According to r2SCAN+rVV10, the Ta-Nb-Mo-W compound TaNb2Mo4W4 (space group C2/m) (remark: doubtful: it includes the strain energy of another functional's geometry) has an energy of mixing from TaNb2W8 and TaNb2Mo8 in the C2/m structure of -10.12 meV/atom.